We ran RPBE-D3(0) on r²SCAN+rVV10 geometries on a single Ar atom on a pristine freestanding 1H-WS2 monolayer (remark: r2SCAN+rVV10 missed its lab check on the few such cases measured; partly strain, at r2SCAN+rVV10's lattice constant) and found that its E_TS − E_sheet − E_gas for permeation is 14.66 eV and its activation energy for permeation from the physisorbed state is 14.77 eV.